Calculated properties

## ZrTi₃Te₈ in #166
r²SCAN+rVV10 results
calculated monolayer energy gap: 0.00 eV

## Al₆Ge₅ in #167, phosphorus substitutional on germanium, Wyckoff position 12c at (0, 0, 0.14)
HSE06 hybrid DFT results
(+/0) CTL above the VBM: 0.83 eV
(+/0) CTL below the CBM: 0.00 eV

## Sr₂GeO₄(001) slab in #70, 2 O termination above Sr₂Ge, from the bulk band edges
HSE06 hybrid DFT results
electron affinity χ: 2.01 eV

## LaPtGa in #62
r2SCAN meta-GGA results
D(E_F) with spin-orbit interaction: 0.50 per eV per atom

## Lu₃Ga₅O₁₂ garnet, magnesium substitutional on gallium, 16a site (0, 0, 0), most favorable growth conditions for the defect
r²SCAN with HSE06 band edges results
remark: further charges may be stable
defect formation energy at the valence band maximum (q = +1): 2.57 eV
defect formation energy at the valence band maximum (q = 0): 1.76 eV
defect formation energy at the valence band maximum (q = -1): 2.79 eV

## rock salt TiC in #225, dilute vanadium substitutional on titanium
r2SCAN meta-GGA results
enthalpy of solution at saturation: 0.01 eV
solute relaxation volume: -2.9 Å³ per solute atom

## LiAg₂PS₄ in #121, chlorine substitutional on sulfur
DD-RSH-CAM results
(+/0) CTL above the VBM: 1.56 eV
(+/0) CTL below the CBM: 1.82 eV
(0/-) CTL above the VBM: 1.59 eV
(0/-) CTL below the CBM: 1.79 eV

## HfSiO₄, Cuᵢ migration, zircon-type, +1 charge state
RPA+ on HSE06's orbitals results
remark: this method missed its lab check
migration barrier along [0 0 1]: 0.05 eV

## Bi₃Mn₂Sb₃O₁₄(011̄2) slab in #166, half a plane of Bi₂Sb₂ termination above O, from the bulk band edges
HSE06 hybrid DFT results
electron affinity χ: 2.00 eV

## Ca₅Ga₂As₆ in #55
r2SCAN meta-GGA results
hull distance: 0.0 meV atom⁻¹
cohesive energy: 3.69 eV/atom
ρ_calc: 4.22 g cm⁻³
observed: density = 4.218 g/cm³ (orthorhombic, X-ray density)

## Na₂UO₂(BO₃) in #63, (100)-oriented surface, NaO termination above UO₃B, from the bulk band edges
HSE06 hybrid DFT results
electron affinity χ: 1.58 eV

## olivine Mg₂SiO₄(010) slab, half a plane of Mg termination above O
r2SCAN meta-GGA results
γ_surf: 1.67 J/m²